Computed values

formula	space group	theory	remark	result
Y3Ga3Si	Imm2	DFT-r2SCAN	the magnetic order is undecided	largest atom-resolved magnetic moment 0.13 μB; magnetization 0.06 T; absolute value of the spin polarization at E<sub>F</sub> 4 %
BaV<sub>4</sub>O<sub>10</sub>	P-1	r²SCAN+U	the magnetic order is undecided	largest atom-resolved magnetic moment 0.67 μB; magnetization 0.12 T; energy of the lowest non-ferromagnetic order relative to the ferromagnetic state 0.0 meV per magnetic atom